Computed values

tetragonal Zn2AgPd9 (space group P4/mmm, #123), neutral silver-on-zinc antisite, 48-atom supercell, elemental reference states by r2SCAN => E_f 1.17 eV
monoclinic Sn4Ge4SSe7 (space group Pm, #6) by DD-r2SCANH => theoretical maximum gap around the Fermi energy 1.134 eV, theoretical E_gap (HOMO-LUMO) 1.134 eV